Formula, Case, Method, Remark, Result
bare AlN(10-10), "ordered monolayer of the thiol C6HF5S (R-SH → RS* + H*, R = pentafluorophenyl, H* on a surface anion), 3.24 molecules per nm², 2 per cell", rev-vdW-DF2, not checked against measurements, energy change per molecule on reaction of the gas with the uncoated surface (negative if energy is released) -3.52 eV; reaction energy per unit area relative to the uncoated surface and gas-phase molecules (negative = favorable) -11.4 eV/nm²
pristine Al(111), "ordered monolayer of C6H6O (R-OH → RO* + ½ H2, R = phenyl), areal density 3.63 nm⁻², 1-molecule supercell", optB88-vdW on rev-vdW-DF2 geometries, not checked against measurements; a thicker slab binds a little more weakly, energy change per molecule on reaction of the gas with the uncoated surface (negative if energy is released) -1.59 eV